DFT results

Compound; System; Theory; Remark; Result
CH3CH2CCH(ads) on CoSi2(110) with Co/Si termination; -; detailed balance with unit sticking on optB88-vdW//rev-vdW-DF2; the same calculation in rev-vdW-DF2 missed its lab check on binding energies; "log10 k_des(200 °C) in s⁻¹ -8.1; log10 k_des(300 °C) in s⁻¹ -3.4; log10 k_des(400 °C) in s⁻¹ -0.2"
the reaction CH3OH* → CH3* + OH* on Ir(111) precovered with 1.9 hfac per nm²; 1.61 nm² cell, hfac: hexafluoroacetylacetonate; rev-vdW-DF2; "this method missed its lab check on clean surfaces' barriers; the clean surface's cell may differ in width"; ETS(covered) − ETS(clean), both relative to the gas phase -0.22 eV
single Au adatom on uncoated ZrN(100); -; RPBE; "the same calculation in r2SCAN+rVV10 missed its lab check on barriers; the program warned about an electronic state"; Ed (hopping, easiest direction) 0.042 eV
C replacing O, plus added H, near the interface of an amorphous Al2O3 layer on amorphous InGaZnO4; within non-crystalline InGaZnO4, 1.2 Å from interface no. 1; DFT (r2SCAN); "one site in one model; includes a wider rearrangement of the stack; its depth differs with its charge; not checked against measurements"; binding energy Eb referenced to an isolated H atom, positive for a bound state, with the defect charge unchanged at 0 1.88 eV
Cl diffusion along the Σ5 (001) twist grain boundary in bcc Mo; -; RPBE; the same calculation in r2SCAN missed its lab check; "Em of the substitutional Cl–Mo vacancy pair along [310] 1.44 eV; Em of the substitutional Cl–Mo vacancy pair along [-130] 1.44 eV; chlorine interstitial or interstitialcy migration barrier in the [310] direction 1.30 eV; chlorine interstitial or interstitialcy migration barrier in the [-130] direction 1.30 eV"
substitutional Re on the W site in amorphous W36Si14N50; mean of the per-site values; RPBE on r2SCAN geometries; "not checked against measurements; a learned potential made the glass; the electronic state varies in some hops; sites were chosen for an easy hop of the host's atom"; energy barrier for hopping into an adjacent W vacancy 1.43 eV
isolated Sb adatom at the A step of stepped Pd(111) (square microfacet); -; r2SCAN+rVV10; "this method missed its lab check on barriers; the slab's magnetism may be an artefact"; "upper-terrace diffusion barrier (hopping) 0.105 eV; diffusion barrier for hopping along the lower step edge 0.509 eV; activation energy for hopping down over the step edge, starting at the upper edge 0.874 eV; ES barrier for descent by hopping, E_saddle(step) − E_saddle(terrace) 0.913 eV; interlayer diffusion barrier by the exchange (push-out) mechanism, from the upper step edge 0.107 eV; additional step-edge barrier for exchange descent, taken as descent saddle energy minus terrace saddle energy 0.146 eV"
anatase (titanium dioxide); diffusion of interstitial Ni, path: the lowest for long-range travel, charge +2; DFT (r2SCAN); not checked against measurements; activation barrier for hopping 0.64 eV